Simulation summary

At the HISS level, strontium incorporated on the hafnium sublattice (Sr_Hf) in baddeleyite-type HfO2 (net spin 0 μB at charge 0 and 1 μB at charge -1, in a metastable form at charge 0) (remark: one charge is never the lowest (negative U); such values missed their lab check) shows a vertical emission energy if radiative (electron capture at charge 0) of 0.12 eV. At the DFT-r2SCAN level, scandium incorporated on the silicon sublattice (Sc_Si) in quartz (SiO2) (P3_221) (net spin 2 μB at charge +1 and 1 μB at charge 0, in a metastable form at charge +1) (remark: the same atoms are lower as another defect; one charge would lose its carrier to a band; such energies were too low in their lab check) shows a vertical emission energy if radiative (electron capture at charge +1) of 6.32 eV and a vertical photoionization energy (hole release from charge +1) of 0.29 eV. According to DD-r2SCAN, carbon in an interstitial position (C_i) in β-Si3N4 (net spin 1 μB at charge -3 and 0 μB at charge -4, in a metastable form at charge -3) (remark: one charge is never the lowest (negative U); the same atoms are lower as another defect; an unsure charge correction; such values missed their lab check) has a vertical emission energy if radiative (electron capture at charge -3) of 0.61 eV, a vertical photoionization energy (electron release from charge -4) of 3.66 eV, a vertical emission energy if radiative (hole capture at charge -4) of 3.29 eV and a vertical photoionization energy (hole release from charge -3) of 6.34 eV. According to HISS, beryllium incorporated on the silicon sublattice (Be_Si) in 4H-SiC (P6_3mc) (on the hexagonal site of Si, net spin 2 μB at charge 0 and 1 μB at charge -1) (remark: the spin is unsure; such values missed their lab check) has a vertical emission energy if radiative (electron capture at charge 0) of 2.34 eV and a vertical photoionization energy (hole release from charge 0) of 1.34 eV. According to DD-r2SCAN, platinum incorporated on the gallium sublattice (Pt_Ga) in beta-Ga2O3 (C2/m) (on the Ga site with 6 O neighbours at a mean 2.00 Å, net spin 0 μB at charge +1 and 1 μB at charge 0) (remark: the host also self-traps holes; such values missed their lab check) has a vertical emission energy if radiative (hole capture at charge 0) of 2.39 eV. At the DFT-HSE06 level, manganese incorporated on the lanthanum sublattice (Mn_La) in A-type La2O3 (net spin 1 μB at charge +3 and 2 μB at charge +2) (remark: the spin is unsure; may be a broken-symmetry spin state; such energies were too low in their lab check) shows a vertical emission energy if radiative (electron capture at charge +3) of 3.59 eV. According to DFT-r2SCAN, tantalum on a lattice site (Ta_Si) in diamond cubic Si (net spin 0 μB at charge +1 and 1 μB at charge 0) (remark: such energies were too low in their lab check) has a vertical emission energy if radiative (electron capture at charge +1) of 0.15 eV, a vertical photoionization energy (electron release from charge 0) of 0.72 eV and a vertical photoionization energy (hole release from charge +1) of 0.62 eV. At the HISS level, cadmium incorporated on the aluminum sublattice (Cd_Al) in w-AlN (net spin 1 μB at charge 0 and 0 μB at charge -1) (remark: such values missed their lab check) shows a vertical emission energy if radiative (electron capture at charge 0) of 4.50 eV, a vertical photoionization energy (electron release from charge -1) of 5.94 eV, a vertical emission energy if radiative (hole capture at charge -1) of 0.68 eV and a vertical photoionization energy (hole release from charge 0) of 2.12 eV. According to DFT-HSE06, interstitial H in HfZrO4 (Pc) (net spin 1 μB at charge 0 and 0 μB at charge -1) (remark: one charge is never the lowest (negative U); a lower electronic state was found; the host also self-traps holes; such energies were too low in their lab check) has a vertical emission energy if radiative (hole capture at charge -1) of 0.71 eV. At the DD-r2SCAN level, Te on O's site in monoclinic ZrO2 (P21/c) (on the O site with 4 Zr neighbours at a mean 2.21 Å, net spin 0 μB at charge +4 and 1 μB at charge +3) (remark: it has rearranged away from the named sites; one charge is never the lowest (negative U); an unsure charge correction; the host also self-traps holes; such values missed their lab check) shows a vertical emission energy if radiative (hole capture at charge +3) of 1.79 eV and a vertical photoionization energy (hole release from charge +4) of 4.74 eV. At the DFT-r2SCAN level, the complex formed by manganese incorporated on the gallium sublattice and a gallium vacancy (Mn_Ga–V_Ga) in wurtzite GaN (P6_3mc) (net spin 2 μB at charge -1 and 3 μB at charge -2) (remark: the spin is unsure; may be a broken-symmetry spin state; such energies were too low in their lab check) shows a vertical emission energy if radiative (electron capture at charge -1) of 0.15 eV, a vertical photoionization energy (electron release from charge -2) of 1.22 eV, a vertical emission energy if radiative (hole capture at charge -2) of 1.15 eV and a vertical photoionization energy (hole release from charge -1) of 2.21 eV. At the DFT-HSE06 level, the complex formed by an oxygen vacancy and a zinc vacancy (V_O–V_Zn) in InGaZnO4 (P2/m) (with its cations ordered, on the O site with 2 Ga + 2 Zn neighbours at a mean 1.99 Å, net spin 0 μB at charge +2 and 1 μB at charge +1, in a metastable form at charge +2) (remark: may be a broken-symmetry spin state; one charge is never the lowest (negative U); such energies were too low in their lab check) shows a vertical emission energy if radiative (electron capture at charge +2) of 1.56 eV and a vertical photoionization energy (hole release from charge +2) of 1.46 eV. According to DFT-r2SCAN, molybdenum incorporated on the indium sublattice (Mo_In) in cubic In2O3 (on the In site with 6 O neighbours at a mean 2.19 Å, net spin 1 μB at charge +2 and 2 μB at charge +1, in a metastable form at charge +2) (remark: the host also self-traps holes; such energies were too low in their lab check) has a vertical emission energy if radiative (hole capture at charge +1) of 0.81 eV.